Formula, System, Theory, Remark, Quadrupole coupling C_Q of ⁷¹Ga [MHz]
amorphous InGaZnO4 cooled from the melt at 270 K/ps, "Ga atom (bonded to 5 O; to 4 O without the defect; 3.68 Å from the defect) at interstitial H (charge -1; as H on metal; nearest metals Zn at 1.7 Å, In at 1.8 Å, Zn at 2.9 Å, Ga at 3.2 Å and In at 3.4 Å)", HSE06 on r2SCAN geometries, such values missed their lab check; a learned potential made the glass; usually not the lowest form at this charge; includes a lasting rearrangement of the glass, 16.5